Computed values

compound	symmetry	system	method	remark	ΔE<sub>f</sub> [eV]
BiSb<sub>3</sub>Se<sub>2</sub>Te<sub>4</sub>	P1	neutral tellurium monovacancy (VTe) (next to 1 Bi and 5 Sb), 30-atom host supercell, chemical potentials taken from the elemental phases	PET-MAD-S 1.6+D3(BJ) (machine-learned potential)	-	1.61
wurtzite AlP	P6<sub>3</sub>mc	neutral aluminum on the phosphorus site (AlP), Al-rich case, periodic cell with 36 atoms	DFT (r2SCAN)	doubtful: it includes the strain energy of another functional's geometry	3.31
Hf<sub>3</sub>Zr<sub>2</sub>N<sub>5</sub>	C2/m	neutral nitrogen self-interstitial (N<sub>i</sub>), 30-atom host supercell, chemical potentials taken from the elemental phases	DFT (r2SCAN)	doubtful	2.39
InGa2AlSb4	P1	neutral Al-on-Ga antisite (site 1 of 2), 32-atom cell, from the pure elements	DFT (r2SCAN)	-	-0.07
spinel ZnGa<sub>2</sub>O<sub>4</sub>	-	neutral gallium monovacancy (VGa), 28-atom host supercell, chemical potentials taken from the elemental phases	DFT-LDA	doubtful: it includes the strain energy of another functional's geometry	9.79
Mg<sub>3</sub>Ni<sub>20</sub>B<sub>6</sub>	Fm-3m	neutral nickel self-interstitial (Ni<sub>i</sub>), 29-atom host supercell, chemical potentials taken from the elemental phases	DFT (r2SCAN)	doubtful: it includes the strain energy of another functional's geometry	2.47
Hf2GaSb3	P-4m2	neutral Sb vacancy (9-fold site), 24-atom cell, from the pure elements	DFT (PBE)	doubtful: it includes the strain energy of another functional's geometry	2.74
BP	Imm2	neutral lithium interstitial (Li<sub>i</sub>), 32-atom supercell at -1.2% equibiaxial strain parallel to (110), B-rich growth conditions	PBE+D3(BJ)	doubtful: it includes the strain energy of another functional's geometry	1.60
HfMoSe3Te	P3m1	neutral O interstitial, 24-atom cell, from the pure elements	DFT (PBE)	doubtful: it includes the strain energy of another functional's geometry	-3.08
Pb<sub>4</sub>SnSe<sub>2</sub>Te<sub>3</sub>	Cm	neutral tellurium monovacancy (VTe) (site 3 of 3), 30-atom host supercell, chemical potentials taken from the elemental phases	DFT (r2SCAN)	-	2.19
Mo<sub>6</sub>PtAl	Pm-3	neutral molybdenum monovacancy (VMo), 32-atom host supercell, chemical potentials taken from the elemental phases	PET-OMat-S (machine-learned potential)	-	3.01
B20 CoSi	P213	neutral B interstitial, 32-atom cell, Co-rich	DFT (PBE)	-	3.10
Pt<sub>4</sub>GeSi<sub>3</sub>	Pmc2<sub>1</sub>	neutral nitrogen interstitial (N<sub>i</sub>), 32-atom host supercell, chemical potentials taken from the elemental phases	PET-MAD-S 1.6 (machine-learned potential)	-	1.76
Al2GaAs3	Cc	neutral Ga vacancy, 36-atom cell, from the pure elements	DFT (PBEsol)	-	3.72
Pb<sub>3</sub>S<sub>2</sub>Se	P-3m1	neutral selenium monovacancy (VSe), 36-atom host supercell, chemical potentials taken from the elemental phases	WC	doubtful: it includes the strain energy of another functional's geometry	2.15
Hf<sub>2</sub>S<sub>3</sub>Se	P3m1	neutral selenium monovacancy (VSe), 24-atom host supercell, chemical potentials taken from the elemental phases	MACE-MPA-0 (machine-learned potential)	doubtful: it includes the strain energy of another functional's geometry	2.07